Within transition-state theory on rev-vdW-DF2//r²SCAN+rVV10 (no better than guessing on published processes), the initial uptake of tetrakis(dimethylamido)hafnium with no inhibitor on bare W(110) versus hydroxylated monoclinic ZrO2(-111), with 4.5 bridging OH per nm² (precursor pressure at the surface 10 Pa) (remark: this method missed its lab check on sticking probabilities; first steps on ideal surfaces, not a film's selectivity; this approach missed its lab check on selectivity; uptake on W(110) may be too high; uptake on ZrO2 may be too high) is found to have a base-10 logarithm of the uptake rate on W(110) relative to ZrO2 at 150 °C of 0.0, a base-10 logarithm of the uptake rate on W(110) relative to ZrO2 at 250 °C of 0.0 and a base-10 logarithm of the uptake rate on W(110) relative to ZrO2 at 350 °C of 0.0.